Simulation summary

[GGA-PBEsol] orthorhombic GaS4V in #63: distance from V to its farthest first-shell neighbor = 2.222 angstrom
[GGA-PBEsol] monoclinic CuFI2V in #12, external pressure of 3 GPa: distance from V to its farthest first-shell neighbor = 1.957 angstrom, volumetric change = -6.151 %
[r²SCAN] orthorhombic N2VW in #25, -0.8% uniaxial strain parallel to [001]: distance from V to its farthest first-shell neighbor = 2.115 angstrom, average transverse strain = 0.156 %
[r²SCAN] monoclinic O8Ti3V in #8, -1% biaxial strain parallel to (001): distance from V to its farthest first-shell neighbor = 1.669 angstrom, (001) out-of-plane strain = 0.823 %
[GGA-PBE] VTaO4 in Cmmm, -0.5% biaxial strain in the (100) plane: distance from V to its farthest first-shell neighbor = 2.034 angstrom, (100) out-of-plane strain = 0.175 %
[GGA-PBEsol] orthorhombic HfO4V in #65, +3% biaxial strain parallel to (001): distance from V to its farthest first-shell neighbor = 1.974 angstrom, (001) out-of-plane strain = -2.356 %
[GGA-PBE] orthorhombic O4VW in #31, +1.5% biaxial strain parallel to (010): distance from V to its farthest first-shell neighbor = 2.063 angstrom, (010) out-of-plane strain = -1.561 %
[LDA] orthorhombic HfO8TiV2 in #44, -0.8% biaxial strain parallel to (001): distance from V to its farthest first-shell neighbor = 1.965 angstrom, (001) out-of-plane strain = 0.588 %